Q: What does DFT (r2SCAN) give for Mg3Pd7P4 (C2/m)?
A: The worst-axis resistivity scaling figure of merit ρ_0 × λ is 27.3 ×10⁻¹⁶ Ω m².

Q: What does r2SCAN+rVV10 give for monoclinic NbIr2Te6 (C2/m)?
A: The worst-axis resistivity scaling figure of merit ρ_0 × λ is 46.2 ×10⁻¹⁶ Ω m².

Q: What does DFT (r2SCAN) give for orthorhombic HfTa5Ru6 (Cmmm)?
A: The worst-axis resistivity scaling figure of merit ρ_0 × λ is 15.2 ×10⁻¹⁶ Ω m².

Q: What does DFT (r2SCAN) give for orthorhombic Sc4P3S (Cmmm)?
A: The worst-axis resistivity scaling figure of merit ρ_0 × λ is 22.2 ×10⁻¹⁶ Ω m².

Q: What does DFT (r2SCAN) give for tetragonal La12ScAl3 (P4/mmm)?
A: The worst-axis resistivity scaling figure of merit ρ_0 × λ is 21.2 ×10⁻¹⁶ Ω m².

Q: What does DFT (r2SCAN) give for orthorhombic YAu4In (Cmmm)?
A: The worst-axis resistivity scaling figure of merit ρ_0 × λ is 18.6 ×10⁻¹⁶ Ω m².

Q: What does r2SCAN+rVV10 give for rhombohedral Pd3InSb8 (R-3)?
A: The worst-axis resistivity scaling figure of merit ρ_0 × λ is 19.3 ×10⁻¹⁶ Ω m².

Task: estimate the DFT (r2SCAN) result for tetragonal ScMgCu2 (P4/mmm).
Answer: worst-axis resistivity scaling figure of merit ρ_0 × λ 10.3 ×10⁻¹⁶ Ω m²

Q: What does DFT (r2SCAN) give for hexagonal hafnium disilicide (HfSi2) (P6_222)?
A: The worst-axis resistivity scaling figure of merit ρ_0 × λ is 17.0 ×10⁻¹⁶ Ω m².

Task: estimate the r2SCAN+rVV10 result for orthorhombic Fe3Te2 (Ibam).
Answer: worst-axis resistivity scaling figure of merit ρ_0 × λ 654 ×10⁻¹⁶ Ω m²

Task: estimate the DFT (r2SCAN) result for Zr2Co3 (Immm).
Answer: worst-axis resistivity scaling figure of merit ρ_0 × λ 23.1 ×10⁻¹⁶ Ω m²

Task: estimate the DFT (r2SCAN) result for tetragonal Ta2Co (I4/mcm).
Answer: worst-axis resistivity scaling figure of merit ρ_0 × λ 12.7 ×10⁻¹⁶ Ω m²

Task: estimate the DFT (r2SCAN) result for trigonal Y3ScAl8 (P3m1).
Answer: worst-axis resistivity scaling figure of merit ρ_0 × λ 16.6 ×10⁻¹⁶ Ω m²

Q: What does DFT (r2SCAN) give for orthorhombic Zr3NiP2 (Pnma)?
A: The worst-axis resistivity scaling figure of merit ρ_0 × λ is 42.5 ×10⁻¹⁶ Ω m².

Task: estimate the DFT (r2SCAN) result for hexagonal La2Ag6Al9 (P6/mmm).
Answer: worst-axis resistivity scaling figure of merit ρ_0 × λ 27.0 ×10⁻¹⁶ Ω m²

Q: What does DFT (r2SCAN) give for YNiRhGa2 (I-4m2)?
A: The worst-axis resistivity scaling figure of merit ρ_0 × λ is 17.4 ×10⁻¹⁶ Ω m².

Task: estimate the DFT (r2SCAN) result for orthorhombic LaMg4Al2 (Cmmm).
Answer: worst-axis resistivity scaling figure of merit ρ_0 × λ 16.9 ×10⁻¹⁶ Ω m²

Q: What does DFT (r2SCAN) give for MgGa2Al (Pnma)?
A: The worst-axis resistivity scaling figure of merit ρ_0 × λ is 28.8 ×10⁻¹⁶ Ω m².

Q: What does DFT (r2SCAN) give for trigonal V8Ga4CN3 (P-3m1)?
A: The worst-axis resistivity scaling figure of merit ρ_0 × λ is 73.0 ×10⁻¹⁶ Ω m².

Task: estimate the DFT (r2SCAN) result for Zr5ZnAl4 (P4/mmm).
Answer: worst-axis resistivity scaling figure of merit ρ_0 × λ 25.5 ×10⁻¹⁶ Ω m² and degree of spin polarization of the current 8 %

Task: estimate the DFT (r2SCAN) result for hexagonal PuPtIn (P-62m).
Answer: worst-axis resistivity scaling figure of merit ρ_0 × λ 40.3 ×10⁻¹⁶ Ω m²

Q: What does DFT (r2SCAN) give for hexagonal Ti6SiBi2 (P-62m)?
A: The worst-axis resistivity scaling figure of merit ρ_0 × λ is 53.8 ×10⁻¹⁶ Ω m².

Task: estimate the DFT (r2SCAN) result for tetragonal Ca6ZnIn (I4/mmm).
Answer: worst-axis resistivity scaling figure of merit ρ_0 × λ 29.4 ×10⁻¹⁶ Ω m²

Q: What does DFT (r2SCAN) give for monoclinic Li5RuO6 (C2/m)?
A: The worst-axis resistivity scaling figure of merit ρ_0 × λ is 60.3 ×10⁻¹⁶ Ω m² and the degree of spin polarization of the current is 100 %.

Task: estimate the r2SCAN+rVV10 result for monoclinic La4NSe2S (P2/m).
Answer: worst-axis resistivity scaling figure of merit ρ_0 × λ 35.9 ×10⁻¹⁶ Ω m²

Q: What does DFT (r2SCAN) give for tetragonal Ni2RhCu (I4/mmm)?
A: The worst-axis resistivity scaling figure of merit ρ_0 × λ is 11.9 ×10⁻¹⁶ Ω m² and the degree of spin polarization of the current is 19 %.

Task: estimate the DFT (r2SCAN) result for Ir2AgZn9 (P4/mmm).
Answer: worst-axis resistivity scaling figure of merit ρ_0 × λ 22.1 ×10⁻¹⁶ Ω m²

Task: estimate the DFT (r2SCAN) result for monoclinic CrNi6Rh2 (C2/m).
Answer: worst-axis resistivity scaling figure of merit ρ_0 × λ 8.59 ×10⁻¹⁶ Ω m² and degree of spin polarization of the current -8 %

Q: What does DFT (r2SCAN) give for monoclinic Y2CrNiSi2C (Cm)?
A: The worst-axis resistivity scaling figure of merit ρ_0 × λ is 35.8 ×10⁻¹⁶ Ω m² and the degree of spin polarization of the current is 12 %.

Task: estimate the DFT (r2SCAN) result for monoclinic PdSnSb (P2_1/c).
Answer: worst-axis resistivity scaling figure of merit ρ_0 × λ 50.7 ×10⁻¹⁶ Ω m²

Task: estimate the DFT (r2SCAN) result for Mg3RhAu2In3 (P-62m).
Answer: worst-axis resistivity scaling figure of merit ρ_0 × λ 20.5 ×10⁻¹⁶ Ω m²

Task: estimate the DFT (r2SCAN) result for hexagonal Ni2TaSn (P6_3/mmc).
Answer: worst-axis resistivity scaling figure of merit ρ_0 × λ 16.7 ×10⁻¹⁶ Ω m²